Computed values

1. BiTaOF6 (P21): HSE06, on the structure from r2SCAN high-frequency dielectric constant (HSE06) 2.62
2. Li2ZnSe2 (P3m1): HSE06, on the structure from r2SCAN high-frequency dielectric constant (HSE06) 5.31
3. Na2CdO2 (Pbcn): HSE06, on the structure from r2SCAN high-frequency dielectric constant (HSE06) 3.39
4. LuAlF6 (R-3): HSE06, on the structure from r2SCAN high-frequency dielectric constant (HSE06) 1.93
5. NaSbBr2F2 (Cmm2): HSE06, on the structure from r2SCAN high-frequency dielectric constant (HSE06) 3.20
6. Cd(HCO2)2 (Imm2): HSE06, on the structure from r2SCAN high-frequency dielectric constant (HSE06) 2.45
7. TlNbOF4 (P21/c): HSE06, on the structure from r2SCAN+rVV10 high-frequency dielectric constant (HSE06) 2.88
8. cryolite (sodium hexafluoroaluminate): HSE06, on the structure from r2SCAN high-frequency dielectric constant (HSE06) 1.81
9. sodium trifluoroberyllate (NaBeF3) (Cc): HSE06, on the structure from r2SCAN+rVV10 high-frequency dielectric constant (HSE06) 1.65
10. NaSr3TaO6 (R-3c): HSE06, on the structure from r2SCAN high-frequency dielectric constant (HSE06) 3.46
11. Rb4Ba5W7O28 (P2): HSE06, on the structure from r2SCAN high-frequency dielectric constant (HSE06) 2.82
12. zinc hydroxyphosphate (Zn2(PO4)(OH)) (Pnnm): HSE06, on the structure from r2SCAN high-frequency dielectric constant (HSE06) 2.73
13. CsClO2 (Cmcm): HSE06, on the structure from r2SCAN high-frequency dielectric constant (HSE06) 2.43
14. CuZnP (F-43m): HSE06, on the structure from r2SCAN high-frequency dielectric constant (HSE06) 14.68
15. MgTa2(BO3)4 (P-1): HSE06, on the structure from r2SCAN high-frequency dielectric constant (HSE06) 3.33
16. SrThN2 (R-3m): HSE06, on the structure from r2SCAN+rVV10 high-frequency dielectric constant (HSE06) 6.41
17. NaBP2O7 (P2/c): HSE06, on the structure from r2SCAN+rVV10 high-frequency dielectric constant (HSE06) 2.10
18. tungsten disulfide (WS2) (P31m): HSE06, on the structure from r2SCAN+rVV10 high-frequency dielectric constant (HSE06) 15.92; vs experiment: WS2 (3R, R3m): electronic permittivity = 6.8 (along c, from reflectance at 0.83 um, at liquid-nitrogen temperature)
19. SrC4O4 (P4/m): HSE06, on the structure from r2SCAN high-frequency dielectric constant (HSE06) 2.94
20. AgC2O2 (C2/m): HSE06, on the structure from r2SCAN high-frequency dielectric constant (HSE06) 3.81
21. half-Heusler lithium zinc antimonide: HSE06, on the structure from r2SCAN+rVV10 high-frequency dielectric constant (HSE06) 13.65
22. HgAlS2 (Pbam): HSE06, on the structure from r2SCAN+rVV10 high-frequency dielectric constant (HSE06) 5.88
23. wurtzite lithium fluoride: HSE06, on the structure from r2SCAN high-frequency dielectric constant (HSE06) 1.79; vs experiment: LiF (Fm-3m): electronic permittivity = 1.9 (table mostly at 300 K)
24. HfO(ClO2)2 (C2221): HSE06, on the structure from r2SCAN high-frequency dielectric constant (HSE06) 2.85
25. NaBr2(ClO2) (C2): HSE06, on the structure from r2SCAN high-frequency dielectric constant (HSE06) 2.97
26. KGaSe2 (I4/mcm): HSE06, on the structure from r2SCAN+rVV10 high-frequency dielectric constant (HSE06) 5.10
27. lutetium phosphate (LuPO4) (P6222): HSE06, on the structure from r2SCAN high-frequency dielectric constant (HSE06) 2.72
28. alpha-germanium telluride: HSE06, on the structure from r2SCAN+rVV10 high-frequency dielectric constant (HSE06) 31.87; vs experiment: electronic permittivity = 35 (2e+20 carriers per cm³)
29. KNaSiF6 (R3): HSE06, on the structure from r2SCAN high-frequency dielectric constant (HSE06) 1.77
30. CaSiF6 (R-3): HSE06, on the structure from r2SCAN+rVV10 high-frequency dielectric constant (HSE06) 1.92
31. trisodium phosphate (Na3PO4) (Pnma): HSE06, on the structure from r2SCAN high-frequency dielectric constant (HSE06) 2.19
32. CsTlC4O4 (Cm): HSE06, on the structure from r2SCAN high-frequency dielectric constant (HSE06) 3.07